Computed values

| Crystal | Symmetry | Case | experiment | Theory | Remark | Result |
|---|---|---|---|---|---|---|
| Ag4 Ni1 Pd1 | Pmmm | - | - | RPA@r²SCAN | - | ΔEf 0.08 eV per atom |
| MAX-phase Nb2GaC | - | +1.2% equibiaxial strain in (11-20) | unstrained Nb2GaC (P63/mmc): a = 3.13, c = 13.56 Å, density 7.73 g/cm³ | r²SCAN | - | unit cell dimension a 3.159 angstrom; c 13.71 angstrom; theoretical density 7.574 g/cm^3; average nearest-neighbor distance ⟨dNN⟩ 2.352 angstrom; d_min(Nb–first shell) 2.186 angstrom; maximum distance from Nb to its first-shell neighbors 2.205 angstrom |
| Co | Pm-3n | - | Co (P63/mmc): saturation moment per atom 1.72 μB (bulk) | r²SCAN | - | magnetic moment 1.85 μB/atom |
| Cu2 Ru1 Ti6 Zn3 | Cmmm | - | - | PET-OMat-S (machine-learned potential) | - | bulk elastic modulus 126 GPa |
| Al1 C2 Cs1 S6 | R-3 | - | - | HSE12s | - | computed Eg (direct) 1.936 eV |
| Sc2ZnAl3 | R-3m | +1.5% biaxial strain in the (0001) plane | - | LDA | - | average volume per atom 17.0 Å³ per atom |
| Zr2Cd3 | P4/nmm | - | - | r²SCAN+SOC | doubtful | density of electronic states g(E) within roughly 0.2 eV on either side of the Fermi level 0.662 states/eV per atom |
| Cr1 N3 W1 Zr1 | P3m1 | - | - | PBEsol | - | average volume per atom 10.0 Å³ per atom |
| Be3 Mg1 O4 | P63mc | - | - | mBEEF | - | average volume per atom 8.0 Å³ per atom |
| Al3Ni2 | Cmmm | - | - | r²SCAN | - | density of electronic states g(E) within roughly 0.2 eV on either side of the Fermi level 0.376 states/eV per atom |
| Br5 Hf1 I1 Rb2 | I4mm | - | - | r²SCAN0 | - | computed Eg (direct) 4.729 eV |
| beta-TaNO | P21/c | -2% equibiaxial strain in (001) | - | PET-MAD-S 1.6 (machine-learned potential) | - | strain-induced change in total energy 16.04 meV per atom; mean in-plane stress σ∥ (positive = tensile) -12.25 GPa |
| Cs1 F1 H2 Sr1 | P4/mmm | P = 1 GPa | - | LDA | without LO-TO splitting | top zone-centre optical mode 1208 cm⁻¹ |
| Al2 In2 N3 Sb1 | Pm | +3% equibiaxial strain in (100) | - | PET-OMat-S (machine-learned potential) | without LO-TO splitting | top zone-centre optical mode 667 cm⁻¹ |
| Pd1 Si1 V6 | Pm-3 | - | - | MS-B86bl | - | ΔEf -0.30 eV per atom |
| Ge1 O4 Sr2 | Ama2 | -2% equibiaxial strain in (010) | - | rev-vdW-DF2 | - | computed bandgap energy 3.26 eV |